Simulation summary

r2SCAN run on (10-10)-oriented La7Ti8VSb8O48 surface [P312, No. 149] (remark: may be polar) finished: surface energy = 1.23 J/m²